First-principles data

Task: estimate the HISS result for an oxygen substitutional on fluorine (O(F)) (site 2 of 2) in LiVF6 (C2/m) (4.17% O).
Answer: calculated gap between the highest occupied and lowest unoccupied levels 4.201 eV, total spin magnetic moment of the cell 1 μ_B and max. atomic spin moment ms 0.881 μ_B